La$_3$Au$_4$Zn$_2$ (space group C2/m, no. 12)
functional: r²SCAN
interband imaginary permittivity ε″ at 0.5 eV: 81
interband imaginary permittivity ε″ at 0.75 eV: 62
interband imaginary permittivity ε″ at 1 eV: 43
interband imaginary permittivity ε″ at 1.25 eV: 30
interband imaginary permittivity ε″ at 1.5 eV: 22
interband imaginary permittivity ε″ at 2 eV: 9.2

Mg2Au3 (space group Fdd2)
functional: r²SCAN
interband imaginary permittivity ε″ at 3 eV: 7.6
interband imaginary permittivity ε″ at 5 eV: 3.7

Ti3CrCo2 (space group P4/mmm)
functional: r²SCAN
interband imaginary permittivity ε″ at 3 eV: 28
interband imaginary permittivity ε″ at 5 eV: 8.7

YPt4In6 (space group I-42m)
functional: r²SCAN
interband imaginary permittivity ε″ at 3 eV: 18
interband imaginary permittivity ε″ at 5 eV: 6.8

CsCl-type TiRe
functional: r²SCAN
interband imaginary permittivity ε″ at 0.5 eV: 29
interband imaginary permittivity ε″ at 0.75 eV: 26
interband imaginary permittivity ε″ at 1 eV: 28
interband imaginary permittivity ε″ at 1.25 eV: 32
interband imaginary permittivity ε″ at 1.5 eV: 9.9
interband imaginary permittivity ε″ at 2 eV: 13

ScMg$_2$Pt$_2$ (space group Pmmn, no. 59)
functional: r²SCAN
interband imaginary permittivity ε″ at 0.5 eV: 100
interband imaginary permittivity ε″ at 0.75 eV: 59
interband imaginary permittivity ε″ at 1 eV: 28
interband imaginary permittivity ε″ at 1.25 eV: 24
interband imaginary permittivity ε″ at 1.5 eV: 21
interband imaginary permittivity ε″ at 2 eV: 13

Mo2Pd3Pt (space group Pmm2)
functional: r²SCAN
interband imaginary permittivity ε″ at 0.5 eV: 48
interband imaginary permittivity ε″ at 0.75 eV: 47
interband imaginary permittivity ε″ at 1 eV: 56
interband imaginary permittivity ε″ at 1.25 eV: 44
interband imaginary permittivity ε″ at 1.5 eV: 35
interband imaginary permittivity ε″ at 2 eV: 32

Y$_3$Ni$_3$Si (space group C2/m, no. 12)
functional: r²SCAN
interband imaginary permittivity ε″ at 0.5 eV: 65
interband imaginary permittivity ε″ at 0.75 eV: 46
interband imaginary permittivity ε″ at 1 eV: 32
interband imaginary permittivity ε″ at 1.25 eV: 26
interband imaginary permittivity ε″ at 1.5 eV: 24
interband imaginary permittivity ε″ at 2 eV: 17

TiNi$_{10}$B$_3$ (space group Fm$\bar{3}$m, no. 225)
functional: r²SCAN
interband imaginary permittivity ε″ at 3 eV: 15
interband imaginary permittivity ε″ at 5 eV: 7.0

Nb$_6$RuPt (space group Pm$\bar{3}$, no. 200)
functional: r²SCAN
interband imaginary permittivity ε″ at 3 eV: 19
interband imaginary permittivity ε″ at 5 eV: 13

Sc4CoAu3 (space group P4/mmm)
functional: r²SCAN
interband imaginary permittivity ε″ at 3 eV: 8.8
interband imaginary permittivity ε″ at 5 eV: 7.1

BaIr$_4$As$_{12}$ (space group Im$\bar{3}$, no. 204)
functional: r²SCAN
interband imaginary permittivity ε″ at 3 eV: 20
interband imaginary permittivity ε″ at 5 eV: 14

Y$_4$PS$_3$ (space group Pm$\bar{3}$m, no. 221)
functional: r²SCAN
interband imaginary permittivity ε″ at 3 eV: 2.3
interband imaginary permittivity ε″ at 5 eV: 4.8

NbCoNiZn (space group F-43m)
functional: r²SCAN
interband imaginary permittivity ε″ at 3 eV: 27
interband imaginary permittivity ε″ at 5 eV: 7.7

BaAuAl (space group P2$_1$3, no. 198)
functional: r²SCAN
interband imaginary permittivity ε″ at 0.5 eV: 32
interband imaginary permittivity ε″ at 0.75 eV: 26
interband imaginary permittivity ε″ at 1 eV: 29
interband imaginary permittivity ε″ at 1.25 eV: 31
interband imaginary permittivity ε″ at 1.5 eV: 29
interband imaginary permittivity ε″ at 2 eV: 16

La2Pd4Sb3As (space group P-4m2)
functional: r²SCAN
interband imaginary permittivity ε″ at 0.5 eV: 68
interband imaginary permittivity ε″ at 0.75 eV: 44
interband imaginary permittivity ε″ at 1 eV: 31
interband imaginary permittivity ε″ at 1.25 eV: 17
interband imaginary permittivity ε″ at 1.5 eV: 13
interband imaginary permittivity ε″ at 2 eV: 15